Computed values

Na2ZrO3 (C2/m) was studied in DFT (r2SCAN), where its stabilization energy due to electron self-trapping equals 0.62 eV, its depth of the electron polaron state below the conduction band minimum equals 1.99 eV and its depth of the self-trapped electron level on Zr equals 1.99 eV.
Within DFT (r2SCAN), CaPtTe (F-43m) is found to have a volume per atom of 24.4 Å3/atom.
Sc2Te3 (R-3) was studied in DFT (r2SCAN), where its calculated band gap equals 0.58 eV.
Within DFT (r2SCAN), HfNb2C3 (P63/mmc) is found to have a shear modulus of elasticity of 198 GPa and an E of 483 GPa.
Li3Zr2Ir4Te12 (P2/m) was studied in r²SCAN+D4, where its heat of formation equals -0.68 eV per atom.
The (10-10) surface of Ga15PbSnSb15 (R3m) was studied in r²SCAN+rVV10 (remark: perhaps lowered by a distortion), where its surface energy γ equals 0.76 J m⁻².
Within DFT (r2SCAN), a He_{i} center in Yb2HfTa2C5 (P2/m) is found to have a binding energy Eb of one inserted He atom of -0.97 eV, an excess volume of the cell with one added He atom over the pristine cell of 3.4 Å^3 and a Δμ_tot of the cell upon incorporation of a single He atom of 1.01 Bohr magnetons.
Within the study of a defect (r²SCAN, against HSE06's band edges, with one trapped carrier's self-interaction removed), a Li_{i} center in NdAlO3 (R-3c) is found to have an E_form (mid-gap Fermi level, growth conditions favoring the defect) of 2.06 eV and a formation energy of interstitial Li at mid-gap, referenced to elemental Li of 1.81 eV.